First-principles data

Task: estimate the r2SCAN+rVV10 result for CoAcC₂ (P4₁).
Answer: density ρ 8.94 g/cc, signed distance to the hull of all other phases (positive above) 6 meV per atom and E_coh per atom 6.26 eV atom⁻¹